Computed values

compound	space group	case	method	remark	result
magnesium zinc oxide Mg5Zn2O7	#166	-0.75% axial strain in the [11-20] direction	rigid-ion Morse (force field)	-	E_strain 0.446 meV atom⁻¹; uniaxial stress σ (positive in tension) -2.049 GPa
barium cadmium arsenide Ba3Cd2As4	#12	-1% equibiaxial strain in (100)	PBE	-	E_strain 1.747 meV atom⁻¹; half-trace of the in-plane stress tensor (compression negative) -0.893 GPa
cubic BaTiO3	#221	+1% axial strain in the [001] direction	MACE-MPA-0 (machine-learned potential)	-	E_strain 0.859 meV atom⁻¹; uniaxial stress σ (positive in tension) 2.079 GPa
ordered BaZr0.5Ti0.5O3	#25	-0.5% equibiaxial strain in (010)	PBE	-	E_strain 0.695 meV atom⁻¹; half-trace of the in-plane stress tensor (compression negative) -1.307 GPa
WMoC	Pnc2	+1% uniaxial strain along [100]	MACE-MPA-0 (machine-learned potential)	-	E_strain 1.308 meV atom⁻¹; uniaxial stress σ (positive in tension) 3.326 GPa
zinc-blende GaAs	#216	+2.25% [110]/[001] shear strain	PBE	-	E_strain 1.914 meV atom⁻¹; stress in shear 1.136 GPa
C16 Zr2Ni	#140	-3% axial strain in the [100] direction	EAM (force field)	-	E_strain 2.248 meV atom⁻¹; uniaxial stress σ (positive in tension) -1.448 GPa
Hf2InC MAX phase	P63/mmc	+4.5% biaxial strain in the (0001) plane, other dimensions held	PET-MAD-S 1.6 (machine-learned potential)	-	E_strain 57.60 meV atom⁻¹; half-trace of the in-plane stress tensor (compression negative) 11.01 GPa
Cd3ZnSe4	P3m1	+4.5% shear strain between [11-20] and [1-100]	PET-OMAD-S+D3(BJ) (machine-learned potential)	-	E_strain 2.251 meV atom⁻¹; stress in shear 0.622 GPa
tin silicide SnSi2	#74	+3% [100]/[001] shear strain	SevenNet-l3i5 (machine-learned potential)	-	E_strain 2.722 meV atom⁻¹; stress in shear 1.169 GPa
GaAl3O6	Pm	+0.8% biaxial strain in the (001) plane	PET-OMAD-S (machine-learned potential)	-	E_strain 1.950 meV atom⁻¹; half-trace of the in-plane stress tensor (compression negative) 4.089 GPa
W-Mo compound W2Mo	#67	+3.6% equibiaxial strain in (001)	EAM (force field)	-	E_strain 59.50 meV atom⁻¹; half-trace of the in-plane stress tensor (compression negative) 15.55 GPa
Ti-Ta-Al compound TiTaAl2	#38	+2% equibiaxial strain in (010)	PET-MAD-S 1.6 (machine-learned potential)	-	E_strain 10.09 meV atom⁻¹; half-trace of the in-plane stress tensor (compression negative) 4.849 GPa
MoSeTe	#187	(0001) plane strained biaxially by +3.6%, remaining dimensions unchanged	rev-vdW-DF2	-	E_strain 31.22 meV atom⁻¹; half-trace of the in-plane stress tensor (compression negative) 5.779 GPa
ordered In0.5Ga0.5P0.5Sb0.5	#160	+4.5% [0001]/[1-100] shear strain	SevenNet-l3i5 (machine-learned potential)	-	E_strain 3.460 meV atom⁻¹; stress in shear 0.867 GPa
Ta	#229	(001) plane strained biaxially by +1.5%, remaining dimensions unchanged	EAM (force field)	-	E_strain 10.34 meV atom⁻¹; half-trace of the in-plane stress tensor (compression negative) 5.922 GPa
TiGeO4	#113	(001) plane strained biaxially by -2.25%, remaining dimensions unchanged	CHGNet 0.3.0+D3(BJ) (machine-learned potential)	-	E_strain 14.40 meV atom⁻¹; half-trace of the in-plane stress tensor (compression negative) -10.96 GPa
CuPt-ordered In0.5Ga0.5Sb	#160	+1% equibiaxial strain in (0001)	PET-OMat-S (machine-learned potential)	-	E_strain 1.826 meV atom⁻¹; half-trace of the in-plane stress tensor (compression negative) 0.837 GPa
beta-Si3N4	-	+2% equibiaxial strain in (10-10)	SevenNet-0+D3(BJ) (machine-learned potential)	-	E_strain 11.40 meV atom⁻¹; half-trace of the in-plane stress tensor (compression negative) 8.532 GPa
monoclinic ZrO2	-	-0.75% equibiaxial strain in (010)	LDA	-	E_strain 1.054 meV atom⁻¹; half-trace of the in-plane stress tensor (compression negative) -1.708 GPa
ordered Hg0.125Zn0.875Te	#6	+3% equibiaxial strain in (010)	r2SCAN	doubtful	E_strain 14.57 meV atom⁻¹
Y-Rh-Zn compound Y2RhZn	#123	+1.5% equibiaxial strain in (001)	PBE	-	E_strain 3.330 meV atom⁻¹; half-trace of the in-plane stress tensor (compression negative) 1.834 GPa
Ge4Si3	#160	-1.2% equibiaxial strain in (0001)	GFN1-xTB (tight binding)	-	E_strain 3.384 meV atom⁻¹; half-trace of the in-plane stress tensor (compression negative) -1.978 GPa
ordered NiGe0.5Si0.5	#31	+2% equibiaxial strain in (001)	PBEsol	doubtful	E_strain 8.356 meV atom⁻¹
titanium molybdenum nitride TiMoN2	#164	+1% equibiaxial strain in (0001)	PET-OMat-S (machine-learned potential)	-	E_strain 2.836 meV atom⁻¹; half-trace of the in-plane stress tensor (compression negative) 4.488 GPa
SiO2	#182	+1.2% equibiaxial strain in (10-10)	SevenNet-0+D3(BJ) (machine-learned potential)	-	E_strain 2.528 meV atom⁻¹; half-trace of the in-plane stress tensor (compression negative) 2.171 GPa
Nb-W-Mo compound Nb2W2Mo	#12	-2% equibiaxial strain in (001)	PET-OMAD-S (machine-learned potential)	-	E_strain 11.98 meV atom⁻¹; half-trace of the in-plane stress tensor (compression negative) -5.833 GPa
gallium vanadium carbide GaVC2	#8	+3% equibiaxial strain in (001)	PET-OMAD-S (machine-learned potential)	-	E_strain 16.25 meV atom⁻¹; half-trace of the in-plane stress tensor (compression negative) 7.131 GPa
LuRhCo	Imma	-3% biaxial strain in the (001) plane	PET-OMat-S (machine-learned potential)	-	E_strain 17.17 meV atom⁻¹; half-trace of the in-plane stress tensor (compression negative) -6.034 GPa
ordered Ge0.25Si0.75O2	#5	-0.8% axial strain in the [010] direction	rigid-ion Morse (force field)	-	E_strain 0.118 meV atom⁻¹; uniaxial stress σ (positive in tension) -0.316 GPa
zirconium silver germanide Zr3Ag4Ge2	#189	-3% equibiaxial strain in (0001)	PET-OMat-S (machine-learned potential)	-	E_strain 11.52 meV atom⁻¹; half-trace of the in-plane stress tensor (compression negative) -3.322 GPa
HfTi2VO8	P-4m2	+2.4% biaxial strain in the (001) plane	PBEsol	doubtful	E_strain 12.30 meV atom⁻¹